Computed values

- baddeleyite (ZrO2), Si–C defect pair (Si_Zr–C_O), q = +3, S = 1/2, 3-fold coordinated O site with a mean Zr–O distance of 2.09 Å, approximate C1 symmetry: PBEsol on HSE06 geometries net spin on all the C atoms 0.48 electrons, net spin on all the O atoms 0.33 electrons, net spin on all the Si atoms 0.02 electrons, net spin on all the Zr atoms 0.17 electrons
- Si (Fd-3m), Ni substituting for Si at the 90° Shockley partial, Burgers vector 1/6⟨112⟩, line along ⟨110⟩, glide plane (111), core structure: glide set, with the single-period reconstruction, one defect per 15.4 Å of line: HSE06 on r2SCAN geometries (remark: the same calculation in r2SCAN missed its lab check; the clean core has a lower form, which was corrected for) binding energy to the dislocation (positive if they attract, Fermi level 0.1 eV above the valence band) 1.78 eV, binding energy to the dislocation (positive if they attract, Fermi level 0.98 eV above the valence band) 1.66 eV
- [MoO2(C4H4O5)(OH)(H2O)]⁻(aq), octahedral, singlet, ligand bound by 1 alcohol O and 1 carboxyl O, protonated at carboxyl O; ligand, in any protonation state: L-malate: B3LYP-D4/C-PCM with 12 explicit outer waters number of hydrogen bonds accepted from the outer waters 7
- a shorted capacitor of wurtzite Ga0.67Sc0.33N (0001) between Ir-ended IrAl(001) electrodes, 8 cation planes thick, ordered alloy with zigzag chains of the rarer cation, CsCl-type IrAl strained to fit the film, abrupt single-domain model, planes counted from the interface that the polarization points away from: r2SCAN+rVV10 (remark: not checked against measurements) out-of-plane polar cation-anion offset in cation plane 1 0.54 Å, out-of-plane polar cation-anion offset in cation plane 2 0.58 Å, out-of-plane polar cation-anion offset in cation plane 3 0.57 Å, out-of-plane polar cation-anion offset in cation plane 4 0.57 Å, out-of-plane polar cation-anion offset in cation plane 5 0.57 Å, out-of-plane polar cation-anion offset in cation plane 6 0.58 Å
- a 5-layer stack of H-MoTe2 in AbA BcB AbA CaC AbA stacking, sites lettered from the bottom, anions in capitals: HSE06 on r2SCAN+rVV10 geometries (remark: not checked against measurements) computed band gap 1.32 eV
- (001)-oriented polar orthorhombic Hf0.5Zr0.5O2 (space group Pca2_1) between short-circuited oxygen-terminated RuO2(100) electrodes, 8 cation planes thick, ordered alloy, rutile RuO2 strained to fit the film, abrupt single-domain model, polarization counted from cubic fluorite, with 1/2 O added for each outermost cation at its top interface, polarized toward the top interface: r2SCAN+rVV10 (remark: not checked against measurements) out-of-plane zero-field polarization of the structure in the film's middle (counted from cubic fluorite) 58.4 μC/cm², electric displacement field in the film's middle 59.6 μC/cm², out-of-plane strain in the film's middle (relative to the bulk at the same in-plane lattice) -0.5 %, mean out-of-plane polar cation-anion offset in the bulk 0.29 Å
- Al3Zr (I4/mmm), free-standing 3.66 nm thick (001) film, D023 structure, 25 atomic layers, both faces Al-terminated and cut 2.14 Å above the next Al/Zr layer, 300 K, current along [110]: DFT (r2SCAN) (remark: not checked against measurements) ballistic conductance per width 21.0 G₀/nm, ballistic conductance per cross-sectional area 0.445 ×10¹⁵ S/m², ratio to the bulk's ballistic conductance per area 1.04, ratio to the bulk's conductivity (at the same constant relaxation time) 0.955
- adsorbate-free β-Si3N4(0001), C atom (in C12H9Co2O6; bonded to C and 2 Co, and to Si of the surface) of reacted dicobalt hexacarbonyl tert-butylacetylene (split into C12H9Co2O6 (on N and Si) and H (on N)), at a coverage of 0.67/nm²: r2SCAN ΔSCF on r2SCAN+rVV10 geometries (remark: its lab check passed, but had no case like this; the surface is metastable, as it has a lower form; other products may be lower) core-level C 1s binding energy (from the vacuum level of the adsorbate-free surface, calibrated to one measured line) 288.83 eV
- gas-phase dissociative ionization e⁻ + InMe2(iPr-amd) → InMe2⁺ + iPr-amd + 2 e⁻, iPr-amd: N,N'-diisopropylacetamidinato: ωB97M-V//ωB97X-D3(BJ) (remark: not checked against measurements) thermochemical threshold energy at 0 K 9.59 eV
- (001)-oriented ferroelectric KNbO3 film (P4mm) sandwiched between short-circuited VN(001) electrodes, 16 cation planes thick, ending in NbO2 below and KO above, rock-salt VN strained to fit the film, started as one domain, polarized toward the top interface, polarity named as it started: LDA on r2SCAN+rVV10 geometries (remark: not checked against measurements; the film split into two opposed domains, so its polarization and field are only means; carriers spilled into the film in r2SCAN+rVV10, so barriers and fields reflect a pinned band edge, not the interface; rough, as the potential in the film isn't linear) out-of-plane electric field in the film (negative if it opposes the polarization) -1.2 MV/cm
- ZrN (Fm-3m), free-standing 3.04 nm thick (111) film, 23 atomic layers, both faces Zr-terminated: RPBE on rescaled r2SCAN geometries (remark: not checked against measurements) excess energy over the bulk crystal (0 K, surplus atoms referred to Zr metal) 0.080 eV/atom, excess energy per nominal surface area (0 K, surplus atoms referred to Zr metal) 1.59 J/m²
- AlN(10-10) passivated with one OH group on every outermost Al and one H atom on every outermost N, band of the bend of OH bonded to Al and Hf (the lower in wavenumber of 2 such; one mode per cell) at the reacting site after the step O-H* + HfCl4 → O-HfCl3* + HCl, 0.9 nm² surface cell: HSE06-D3(BJ) (remark: the product may have lower forms; less sure, as it couples to atoms that were held) harmonic wavenumber 666 cm-1